CsNbO2F2 (space group P4/mmm, tetragonal) by DFT-r2SCAN -> electronic permittivity by r2SCAN 3.82
AgTiO(BO3) (space group P63) by r²SCAN, static, by perturbation theory -> powder's static d 12.41 pm/V, static d for like polarisations in the best direction 18.71 pm/V
ScSiBr (space group P-3m1, trigonal) by DFT-PBE -> magnetic moment 0.00 μB/atom
strontium gallate (space group I-4, tetragonal) by DFT-HSE06 -> formation energy -2.26 eV/atom
HfTa4N3 (space group R-3m, rhombohedral) by DFT-PBE -> magnetic moment 0.00 μB/atom
KAsP2O8 (space group P-3, trigonal) by r²SCAN with independent particles and HSE06's gap, where absorption reaches 1 per μm (remark: by direct transitions alone, 0.30 eV above the indirect gap) -> photon energy at which absorption reaches 1 per μm 5.72 eV
LiPaN2 (space group I41/amd, tetragonal) by optB86b-vdW -> formation energy -1.55 eV/atom
Ga(NH2)I2 (space group P212121, orthorhombic) by DFT-r2SCAN -> volume 25.7 Å³/atom
WSi2P4 (space group P63/mmc, hexagonal), gap: HSE06, wavelength: 589, thickness: 500 by r²SCAN with spin-orbit coupling, by independent particles and with the shift to HSE06's gap, where absorption reaches 1 per μm -> photon energy at which absorption reaches 1 per μm with spin-orbit coupling 0.52 eV
CaBi2 (space group Cmcm, orthorhombic) by DFT-r2SCAN -> share of sunlight that a flat surface absorbs 35 %, plasmonic quality −ε1/ε2 at 250 nm 0.52, reflectance at 250 nm 47 %, transmittance of daylight through a film 10 nm thick 27 %, contrast of the reflectance between polarisations at 250 nm 5 points
Sc2PtAg (space group Fm-3m, cubic), wavelength: 633, thickness: 10 by DFT-PBEsol -> yellowness b* 12, chroma C* 16, share of sunlight that a flat surface absorbs 42 %, transmittance of daylight through a film 10 nm thick 57 %, width of the hyperbolic range of photon energy 0.00 eV, contrast of the reflectance between polarisations at 633 nm 0 points
strontium magnesium molybdate (space group P21/c, monoclinic) by r²SCAN+U -> formation energy -2.87 eV/atom